Computed values

Task: estimate the r2SCAN result for an ε-tantalum nitride(10-11) slab in P-62m, #189.
Answer: surface energy 2.6 J/m²

Q: What does r2SCAN give for a tetragonal ZrNb<sub>13</sub>N(1 0 7) slab in P4/mmm, #123?
A: The surface energy is 2.3 J/m².

Task: estimate the r2SCAN result for a tetragonal Hf<sub>3</sub>Au<sub>4</sub>Sn<sub>4</sub>(1 0 2) slab in I-42m, #121.
Answer: surface energy 1.4 J/m²

Q: What does r2SCAN give for a rhombohedral Cs<sub>6</sub>MgTl<sub>6</sub>Ge<sub>6</sub>(0001) slab in R-3, #148?
A: The surface energy is 0.2 J/m².

Q: What does r²SCAN+rVV10 give for a monoclinic Ta<sub>3</sub>SeS<sub>8</sub>(2 0 1) slab in P2<sub>1</sub>/m, #11?
A: The surface energy is 0.3 J/m².

Q: What does r2SCAN give for the (114) surface of Zn2SnP2Te in I-4m2?
A: The surface energy is 0.7 J/m².

Q: What does r2SCAN give for the (110) surface of Zr5Si4 in P41212?
A: The surface energy is 1.9 J/m².

Q: What does r²SCAN+rVV10 give for a (3 1 1) slab of cubic KAu (potassium auride) in Fm-3m, #225?
A: The surface energy is 0.1 J/m².

Q: What does r²SCAN+rVV10 give for a trigonal Hg<sub>3</sub>Mo<sub>8</sub>Se<sub>16</sub>(0001) slab in P-3m1, #164?
A: The surface energy is 0.2 J/m².

Task: estimate the r2SCAN result for an orthorhombic Li<sub>2</sub>Ti<sub>3</sub>Pd<sub>2</sub>AgIn<sub>3</sub>(0 1 0) slab in Imm2, #44.
Answer: surface energy 1.3 J/m²

Task: estimate the r2SCAN result for the (110) surface of TlNO3-III in Pnma.
Answer: surface energy 0.1 J/m²

Task: estimate the r²SCAN+rVV10 result for the (101) surface of Cu2BeSnTe4 in I-4.
Answer: surface energy 0.6 J/m²

Q: What does r2SCAN give for a (1 1 1) slab of orthorhombic Sr<sub>2</sub>CeO<sub>4</sub> (distrontium cerate) in Pbam, #55?
A: The surface energy is 0.9 J/m².

Task: estimate the r²SCAN+rVV10 result for a cubic CdIn<sub>6</sub>As<sub>4</sub>Se<sub>4</sub>(3 3 1) slab in F-43m, #216 (remark: may be polar).
Answer: surface energy 0.7 J/m²

Q: What does r2SCAN give for the (210) surface of ScSbS3 in Pna21?
A: The surface energy is 0.4 J/m².

Q: What does r2SCAN give for a hexagonal Zr<sub>3</sub>SiC<sub>2</sub>(10-10) slab in P6<sub>3</sub>/mmc, #194?
A: The surface energy is 1.8 J/m².

Q: What does r2SCAN give for a trigonal SrMg<sub>2</sub>Sb<sub>2</sub>(01-11) slab in P-3m1, #164?
A: The surface energy is 0.4 J/m².

Task: estimate the r2SCAN result for a D88 Zr<sub>5</sub>Si<sub>3</sub>(11-22) slab.
Answer: surface energy 1.9 J/m²

Q: What does r²SCAN+rVV10 give for a zincblende manganese selenide(3 3 1) slab?
A: The surface energy is 0.7 J/m².

Q: What does r2SCAN give for a monoclinic Cs<sub>3</sub>TaNb<sub>2</sub>O<sub>6</sub>F<sub>6</sub>(1 0 0) slab in Pc, #7?
A: The surface energy is 0.5 J/m².

Task: estimate the r2SCAN result for a tetragonal ThSn<sub>2</sub>N(0 0 1) slab in P4/nmm, #129 (different surface termination).
Answer: surface energy 0.8 J/m²

Q: What does r²SCAN+rVV10 give for the (011) surface of RaPrCuS3 in Cmcm?
A: The surface energy is 0.7 J/m².

Q: What does r2SCAN give for a trigonal PbGe<sub>2</sub>O<sub>6</sub>(10-10) slab in P321, #150?
A: The surface energy is 1.2 J/m².

Q: What does r2SCAN give for a tetragonal B<sub>2</sub>AsP(1 1 0) slab in I-42d, #122?
A: The surface energy is 1.8 J/m².

Task: estimate the r²SCAN+rVV10 result for a rhombohedral Tl<sub>2</sub>CaS<sub>2</sub>(0001) slab in R-3m, #166.
Answer: surface energy 0.2 J/m²

Task: estimate the r2SCAN result for a monoclinic ordered Hf<sub>0.5</sub>Zr<sub>0.5</sub>O<sub>2</sub>(1 1 1) slab in P2<sub>1</sub>, #4 (remark: may be polar).
Answer: surface energy 1.6 J/m²

Q: What does r²SCAN+rVV10 give for the (210) surface of MgHg3Se4 in P-43m?
A: The surface energy is 0.4 J/m².

Q: What does r2SCAN give for the (01-12) surface of YBiO3 in R3c?
A: The surface energy is 0.8 J/m².

Task: estimate the r2SCAN result for the (101) surface of FeGa2Al in P-421m (no spin) (remark: may be polar).
Answer: surface energy 1.7 J/m²

Task: estimate the r2SCAN result for the (111) surface of SmNiC2 in Amm2 (no spin).
Answer: surface energy 1.4 J/m²

Task: estimate the r²SCAN+U result for a (10-10) slab of hexagonal FeF<sub>3</sub> (iron(III) fluoride) in P6<sub>3</sub>22, #182.
Answer: surface energy 0.6 J/m²

Q: What does r2SCAN give for the (100) surface of Y6Al2C in Fm-3m?
A: The surface energy is 1.1 J/m².